(110)-oriented Y8IrZn2 surface in C2/m, 9.6 Å film / vdW-DF / vacuum work function 2.21 eV
(10-10)-oriented Zr2VC surface in P63/mmc, 11.1 Å film / DFT (PBEsol) (remark: doubtful: the cells may differ in a second way, such as a distortion that only some of them made, so their differences needn't come from the stated change) / maximum spin magnetic moment on a single atom 1.465 μB